Calculated properties

compound; symmetry; system; theory; remark; specific surface energy [J/m²]
Ag15 Ga16 S8 Se24 Tl1; #1; (121) facet; r2SCAN; perhaps lowered by a distortion; 0.5
C5 Mo1 Ti4; #194; (10-13) facet; r2SCAN; perhaps lowered by a distortion; 3.1